Calculated properties

| compound | symmetry | case | method | remark | result | lab value |
|---|---|---|---|---|---|---|
| ordered MoSe0.75Te1.25 | Pm | -3% biaxial strain parallel to (001) | PBE+D2 | doubtful | harmonic mean of the directional hole effective masses 0.735 m_0 | - |
| elemental antimony | P4/mmm | - | PBE | - | ρ 6.726 g/cm^3; mean nearest-neighbor separation 3.093 angstrom; lattice parameter a 3.118 angstrom; c lattice constant 3.093 angstrom; average distance from the Sb site to its first coordination shell 3.659 angstrom | Sb (alpha (grey), rhombohedral, R-3m): density 6.68 g/cm³ (298 K) |